DFT results

When a Ga atom (with a share of the trapped electrons; neighbours O at 1.88, 1.90 and 1.92 Å; nearest metal Ga at 2.65 Å; 3.6 Å from the defect) at an O vacancy holding one H (charge -1; as H on metal; the missing O was bonded to 1 In and 2 Zn; nearest metals Zn at 1.9 Å, In at 2.2 Å, Zn at 2.4 Å, Ga at 3.0 Å and Zn at 3.5 Å) in non-crystalline InGaZnO4 is calculated with HSE06 on r²SCAN geometries (remark: such values missed their lab check; a learned potential made the glass; metals trap two of the electrons, and in HSE06 such forms are almost never as stable as charge +1; the sign means little, as η is near 1), the ⁷¹Ga quadrupole coupling C_Q (eQV_zz/h) is -20.3 MHz and the quadrupolar asymmetry parameter η_Q is 0.99.